ordered GaSe0.5S0.5 in #164, nanosheet, 3 layers; PBE+D3(BJ) (remark: doubtful); EA: 4.10 eV
In5GaTe3Se3 in Cm, sheet, 1 layer; PBEsol+D3; EA: 4.18 eV
Ga2AlAsSb2 in Imm2, (100) surface, 8.6 Å film; PBE; EA: 4.17 eV
(11-20)-oriented InGaPSb surface in #160, 8.5 Å film; PBEsol; EA: 3.96 eV
(001)-oriented Sc2AlN3 surface in #71, 9.2 Å film; LAK; EA: 2.40 eV
SnPtS2Se2 in #10, nanosheet, 2 layers; PBE+D3(BJ); EA: 4.70 eV
MgZnO2 in R-3m, (11-20) surface, 8.9 Å film; LDA; EA: 3.89 eV
Cs2TeCl6 (cesium hexachlorotellurate) in #225, (111) surface, 11.6 Å film; HSE06@PBE; EA: 3.16 eV
wurtzite InAs in P63mc, (10-10) surface, 11.3 Å film; LDA; EA: 4.66 eV [expt.: InAs (phase not stated): electron affinity 4.9 eV (vacuum-cleaved surface)]
rutile TiO2 in P42/mnm, (110) surface, 9.7 Å film; PBEsol; EA: 6.04 eV [expt.: TiO2 (rutile, P42/mnm): electron affinity 4 eV]
(100)-oriented Ga2AlAs3 surface in #44, 8.1 Å film; PBEsol; EA: 4.15 eV
(110)-oriented chalcopyrite silver thiogallate surface, 6.1 Å film; PBE; EA: 4.07 eV
(100)-oriented LiBGeO4 surface in #82, 4.5 Å film; PBE; EA: 5.09 eV
ScCu2GaO4 in P-3m1, (11-20) surface, 7.7 Å film; HSE06; EA: 2.63 eV
MgZn2Te3, (100) film, about 11 Å thick ({110} on the underlying cubic axes); r²SCAN+D3(BJ); EA: 3.27 eV
(100)-oriented In3AsSb2 surface in #119, 9.0 Å film; r2SCAN; EA: 3.94 eV
(11-20)-oriented ordered AlP0.5As0.5 surface in #156, 3.9 Å film; r2SCAN; EA: 3.65 eV
(100)-oriented ordered Mg0.5Zn0.5Te surface in #31, 6.7 Å film; PW91; EA: 2.99 eV
(11-20)-oriented Cd2Zn3S3Te2 surface in #160, 4.2 Å film; PBE; EA: 3.40 eV
(001)-oriented ordered Hf0.5Ti0.5O2 surface in #13, 7.7 Å film; HSE06; EA: 3.30 eV
(110)-oriented anatase hafnia surface, 7.0 Å film; LDA; EA: 2.85 eV [expt.: HfO2 (phase not stated): electron affinity 2.5 eV]
ZrSiC2 in P63mc, (10-10) surface, 11.5 Å film; PBEsol; EA: 3.01 eV
HgSO4 (mercuric sulfate) in #31, (100) surface, 16.4 Å film; PBEsol; EA: 6.10 eV
(110)-oriented ordered Sn0.5Ge0.5O2 surface in #109, 9.4 Å film; PBE+D3; EA: 6.45 eV